{"formula": "InSbTe3", "sg": "R3m", "case": "sheet, 3 layers", "xc": "DFT-LDA", "cleaving energy [J/m2]": 0.33}
{"formula": "magnesium manganese molybdenum nitride MgMnMo2N4", "sg": "P-3m1, #164", "case": "(11-20) facet, 7.1 Å thin film", "xc": "DFT (PBEsol)", "remark": "doubtful", "max. atomic spin moment m_s [μ_B]": 2.603}
{"formula": "cobalt zinc telluride CoZnTe2", "sg": "P-3m1, #164", "xc": "DFT (PBEsol)", "c13 [GPa]": 68.56, "c33 [GPa]": 121.2, "c44 [GPa]": 39.36, "Poisson's ratio (Voigt–Reuss–Hill average)": 0.343, "longitudinal acoustic velocity (polycrystalline average) [km s⁻¹]": 4.040, "transverse sound velocity v_t of the polycrystalline aggregate [km s⁻¹]": 1.974}
{"formula": "Mg3NP(100) surface", "sg": "Pnma, #62", "case": "8.9 Å thin film", "xc": "DFT (PBE)", "IP [eV]": 3.38}
{"formula": "MoGeSi", "sg": "I4mm", "case": "(110) surface, 6.8 Å film", "xc": "DFT-LDA", "electronic DOS in a window of about ±0.2 eV centered on the Fermi energy [states/eV per atom]": 0.705}
{"formula": "magnesium zinc mercury oxide Mg3Zn2HgO6", "sg": "C2, #5", "case": "(100) facet, 9.8 Å thin film", "xc": "PET-OMAD-S+D3(BJ) (machine-learned potential)", "specific surface energy [J/m2]": 1.45}
{"formula": "yttrium tantalum oxide YTaO4", "sg": "I-4m2, #119", "xc": "B3LYP", "calculated max. energy gap near E_F [eV]": 4.287, "calculated E_gap (HOMO-LUMO) [eV]": 4.287, "measured": "YTaO4 (phase not stated): optical gap 5.2 eV (luminescence excitation spectrum)"}
{"formula": "BiSbTe3", "sg": "C2/m, #12", "case": "ultrathin sheet, layer count 1", "xc": "PBE+D3(BJ)", "E_vac − E_CBM [eV]": 4.26}
{"formula": "intermetallic BaPb(010) surface", "sg": "Cmcm, #63", "case": "19.4 Å thin film", "xc": "DFT (PBE)", "vacuum work function [eV]": 2.06}
{"formula": "ordered Ge0.625Si0.375", "sg": "Cm, #8", "case": "neutral missing germanium atom (site 2 of 5), 32-atom simulation cell", "xc": "DFT (r2SCAN)", "mean radial displacement of the defect's first coordination shell (positive outward) [Å]": -0.113, "maximum host-atom displacement Δr_max [Å]": 0.322}
{"formula": "Ca3LaSn2", "sg": "P-3m1", "xc": "PET-MAD-S 1.6 (machine-learned potential)", "heat of formation [eV/atom]": -0.72}
{"formula": "CaN2", "sg": "I4/mmm", "case": "neutral N vacancy, 24-atom cell", "xc": "DFT (r2SCAN)", "electronic DOS in a window of about ±0.4 eV centered on the Fermi energy [states/eV per atom]": 0.458}
{"formula": "intermetallic NiZnInBi(11-20) surface", "sg": "P3m1, #156", "case": "4.3 Å thin film", "xc": "DFT (PBEsol)", "remark": "doubtful", "electronic DOS in a window of about ±0.2 eV centered on the Fermi energy [states/eV per atom]": 0.810}
{"formula": "gold copper antimonide AuCuSb", "sg": "Pmm2, #25", "case": "(010) facet, 6.3 Å thin film", "xc": "r²SCAN+SOC", "remark": "doubtful: it includes the strain energy of another functional's geometry", "specific surface energy [J/m2]": 0.67}
{"formula": "ordered Mg0.5Zn0.5Te", "sg": "P3m1, #156", "case": "indium substituting for zinc, doped with 11.1% indium and biaxially strained by -0.8% in the (0001) plane", "xc": "DFT (PBEsol)", "remark": "doubtful", "total spin moment per cell [μ_B]": 0.456, "max. atomic spin moment m_s [μ_B]": 0.073}
{"formula": "zirconium tantalum tin sulfide ZrTaSnS6", "case": "ultrathin sheet", "xc": "DFT (PBEsol)", "remark": "doubtful: it includes the strain energy of another functional's geometry", "heat of formation [eV/atom]": -0.99}
{"formula": "intermetallic MoFe(010) surface", "sg": "Cmme, #67", "case": "4.2 Å thin film", "xc": "DFT (PBEsol)", "average nearest-neighbour interatomic distance [Å]": 2.415, "geometric slab thickness excluding atomic radii [Å]": 1.915, "minimum distance between any two atoms [Å]": 2.376}
{"formula": "LuFeAlO4", "sg": "Cm", "xc": "DFT (PBE)", "net spin moment [μ_B/atom]": 0.57}
{"formula": "intermetallic TiMo(010) surface", "sg": "Cmmm, #65", "case": "11.5 Å thin film", "xc": "EAM (force field)", "specific surface energy [J/m2]": 1.76}
{"formula": "tantalum molybdenum nitride TaMoN2", "sg": "P-3m1, #164", "case": "(10-10) facet, 10.0 Å thin film", "xc": "rev-vdW-DF2", "vacuum work function [eV]": 4.53}
{"formula": "rutile HfO2", "sg": "P42/mnm, #136", "xc": "DFT (PBE)", "heat of formation [eV/atom]": -3.43, "measured": "HfO2 (phase not stated): formation enthalpy -1140 kJ/mol (293 K)"}
{"formula": "TaNbN", "sg": "P31m", "case": "C substituting for N (site 2 of 2), 1 in 9", "xc": "DFT (PBEsol)", "electronic DOS in a window of about ±0.4 eV centered on the Fermi energy [states/eV per atom]": 0.366}
{"formula": "intermetallic Fe2CoNi(110) surface", "sg": "P4/mmm, #123", "case": "6.1 Å thin film", "xc": "DFT-LDA", "average nearest-neighbour interatomic distance [Å]": 2.354, "geometric slab thickness excluding atomic radii [Å]": 4.079, "minimum distance between any two atoms [Å]": 2.305}
{"formula": "ordered In0.4Ga0.2Al0.4As", "sg": "R3m, #160", "xc": "PET-MAD-S 1.6 (machine-learned potential)", "remark": "without LO-TO splitting", "highest phonon wavenumber at q = 0 (without LO–TO splitting) [1/cm]": 378}